Calculated properties

Formula, Symmetry, Case, Method, Remark, Formation energy [eV per atom]
rhombohedral ordered Cd0.2Hg0.4Zn0.4S, R3m, -, r²SCAN+D3(BJ), -, -0.7
monoclinic Pd8Sn2Bi, C2/m, -, HSE, doubtful: it includes the strain energy of another functional's geometry, -0.6
trigonal ordered Ta0.5Nb0.5Co2, P-3m1, "P-3m1 ordering, 38% unlike pairs", GGA-PBEsol, -, -0.2
monoclinic Y3ScIn4O12, Pm, -, MACE-MPA-0 (machine-learned potential), -, -2.6